Computed values

1. A-type lanthanum oxide, Mn incorporated on the La sublattice (MnLa), charge 0, spin 2, about C1 symmetry, nucleus: La with 7 O at 2.34 to 2.98 Å, 3.91 Å from the atom with the most spin: DD-PBE0 on HSE06 geometries (remark: hardly checked against measurements for such a metal; the isotropic part lacks core polarization) isotropic part of the ¹³⁹La hyperfine tensor 3.56 MHz, lanthanum-139 axial hyperfine parameter b (with A∥ = a + 2b) 0.35 MHz